DFT results

Q: What does PET-OMat-S (machine-learned potential) give for MgZn6S6Se (space group R3m) (pressurized to 1 GPa)?
A: The volume is 21 Å3/atom.